First-principles data

V_O–2H complex near the interface of a-La₂O₃ on a-SiO₂, 0.5 Å deep in a-La₂O₃, measured from interface 1 / DFT-r2SCAN (remark: one site in one model; shallow levels aren't counted; the passivant doesn't stay bonded at the defect; includes a wider rearrangement of the stack; its depth differs with its charge) / stable charge with the Fermi level at the VBM of amorphous La2O3: 4 e / stable charge with the Fermi level at the CBM of amorphous La2O3: 0.00 e
near-interfacial H_i defect in an a-La₂O₃/a-HfO₂ stack, 5.3 Å from interface 2 in a-La₂O₃, coordinated by 1 La and 1 O in the +1 charge state and by 3 La in the -1 charge state / TASK (remark: one site in one model; shallow levels aren't counted; includes a wider rearrangement of the stack) / stable charge with the Fermi level at the VBM of amorphous La2O3: 1 e / stable charge with the Fermi level at the CBM of amorphous La2O3: -1 e